Crystal, Space group, Method, Plasma energy [eV], Root mean square (RMS) electron velocity on the Fermi surface [×10⁵ m/s], ρλ [×10⁻¹⁶ Ω m²], Lowest free-carrier plasma energy [eV], Plasma frequency along the direction where it is highest [eV], Figure of merit ρλ along the optimal transport axis [×10⁻¹⁶ Ω m²]
Sr₂CoPtO₆, "P2₁/c, #14", r2SCAN+U, 1.52, 1.67, 38.3, 1.48, 1.58, 37.1